GeHfRh<sub>4</sub>Zn<sub>2</sub> (space group P4/mmm, No. 123) | r²SCAN | resistivity times mean free path along worst axis 34.3 ×10⁻¹⁶ Ω m²
Fe9ZnSi2 (space group I4/mmm) | r²SCAN | resistivity times mean free path along worst axis 11.1 ×10⁻¹⁶ Ω m² | spin polarisation of current 75 %
CaCuSb (space group P-6m2) | r²SCAN | resistivity times mean free path along worst axis 215 ×10⁻¹⁶ Ω m²
Mo<sub>3</sub>VW<sub>2</sub> (space group Cmmm, No. 65) | r²SCAN | resistivity times mean free path along worst axis 9.36 ×10⁻¹⁶ Ω m²
Ti2Ir (space group I4/mmm) | r²SCAN | resistivity times mean free path along worst axis 22.8 ×10⁻¹⁶ Ω m²
KNi<sub>2</sub>P<sub>2</sub> (space group C2/m, No. 12) | r²SCAN | resistivity times mean free path along worst axis 853 ×10⁻¹⁶ Ω m²
Al<sub>5</sub>GaPd<sub>6</sub> (space group Immm, No. 71) | r²SCAN | resistivity times mean free path along worst axis 9.35 ×10⁻¹⁶ Ω m²
MoGa5 (space group R-3c) | r²SCAN | resistivity times mean free path along worst axis 20.6 ×10⁻¹⁶ Ω m²
Cu<sub>4</sub>In (space group Imma, No. 74) | r²SCAN | resistivity times mean free path along worst axis 11.2 ×10⁻¹⁶ Ω m²
AgBa<sub>2</sub>Bi<sub>3</sub>Pt<sub>4</sub> (space group P-4m2, No. 115) | r2SCAN+rVV10 | resistivity times mean free path along worst axis 28.6 ×10⁻¹⁶ Ω m²
GeRh<sub>3</sub>Ti<sub>2</sub> (space group Cmmm, No. 65) | r²SCAN | resistivity times mean free path along worst axis 26.0 ×10⁻¹⁶ Ω m²
Zr2AlAs (space group Amm2) | r²SCAN | resistivity times mean free path along worst axis 29.7 ×10⁻¹⁶ Ω m²
IrNiSc<sub>3</sub> (space group Pmmn, No. 59) | r²SCAN | resistivity times mean free path along worst axis 19.8 ×10⁻¹⁶ Ω m²
Bi<sub>8</sub>La<sub>4</sub>Pd<sub>3</sub> (space group P-4m2, No. 115) | r2SCAN+rVV10 | resistivity times mean free path along worst axis 101 ×10⁻¹⁶ Ω m²
Al<sub>8</sub>Mn<sub>4</sub>Th (space group I4/mmm, No. 139) | r²SCAN | resistivity times mean free path along worst axis 28.1 ×10⁻¹⁶ Ω m²
Au<sub>3</sub>Cu<sub>8</sub> (space group C2/m, No. 12) | r²SCAN | resistivity times mean free path along worst axis 8.91 ×10⁻¹⁶ Ω m²
YPdAuZn (space group R3m) | r²SCAN | resistivity times mean free path along worst axis 19.4 ×10⁻¹⁶ Ω m²
Cu<sub>5</sub>GaLa<sub>12</sub> (space group Immm, No. 71) | r²SCAN | resistivity times mean free path along worst axis 29.1 ×10⁻¹⁶ Ω m²
B<sub>2</sub>CrMo (space group I-4m2, No. 119) | r²SCAN | resistivity times mean free path along worst axis 33.3 ×10⁻¹⁶ Ω m²
Co<sub>9</sub>TiV<sub>2</sub> (space group P4/mmm, No. 123) | r²SCAN | resistivity times mean free path along worst axis 16.4 ×10⁻¹⁶ Ω m² | spin polarisation of current -45 %
AuBaCuSn<sub>2</sub> (space group I-4m2, No. 119) | r²SCAN | resistivity times mean free path along worst axis 16.5 ×10⁻¹⁶ Ω m²
Ge<sub>7</sub>Zr<sub>10</sub> (space group P-31m, No. 162) | r²SCAN | resistivity times mean free path along worst axis 45.4 ×10⁻¹⁶ Ω m²
AuCd<sub>3</sub>Li<sub>8</sub> (space group Cm, No. 8) | r²SCAN | resistivity times mean free path along worst axis 14.8 ×10⁻¹⁶ Ω m²
Pd2RuTe6 (space group Pnnm) | r2SCAN+rVV10 | resistivity times mean free path along worst axis 40.7 ×10⁻¹⁶ Ω m²